crystal, symmetry, system, theory, formation energy [eV/atom]
Rh₇Zn, No. 225, -, r2SCAN, -0.09
PaOsAl₂, No. 11, -, r2SCAN, -0.51
Mn2Ru7, P-3m1, -, r2SCAN, 0.17
NdPdZn, No. 189, -, r2SCAN, -0.71
Ta₂Te, No. 129, -, r2SCAN, -0.25
Bi₃SbO₇, No. 2, -, HSE06, -1.25
Y₂GaP, No. 63, -, HSE06, -1.28
ScPt2Si, Cmcm, -, r2SCAN, -1.21
YNbSi, No. 129, -, PBEsol, -0.69
Be₈Ge₈BiAs₃P₁₂, No. 5, -, r2SCANh, -0.27
V5Sb4, I4/m, no spin, r2SCAN, -0.17
MnNi₇, No. 225, -, r2SCAN, -0.08
RbBaP, Pnma, -, HSE06, -0.78
FeCo₆Al₅, No. 65, -, r2SCAN, -0.46
MnVO₃-II, -, -, r2SCAN+U, -2.29
K₂Cu₂Te₅, No. 63, -, r2SCAN+rVV10, -0.51